{"formula": "TiTaN2", "sg": "I41/amd", "case": "vanadium substitutional on Ta, alloy with an ordered atomic arrangement", "xc": "optB86b-vdW on r2SCAN geometries", "V magnetic moment [μB]": 0}